With DFT (r2SCAN), we obtain for the (01-12) surface of Sr14Al8Ge3 (R-3) (ending in 2 Sr over Al, from the bulk band edges) an ionization potential (IP) of 2.8 eV.
With hybrid DFT (HSE06), we obtain for a (001)-oriented surface of ZrHfO4 (No. 4) (top layer O, then O and Hf, from the bulk band edges) an ionization potential (IP) of 8.7 eV.
With r²SCAN+rVV10, we obtain for a (11-1)-oriented surface of Tl2CS3 (No. 15) (top layer S, then TlS, from the bulk band edges) an ionization potential (IP) of 5.4 eV.
With DFT (r2SCAN), we obtain for a (010)-oriented surface of RhAsS (No. 29) (top layer S, then Rh, from the bulk band edges) an ionization potential (IP) of 5.9 eV.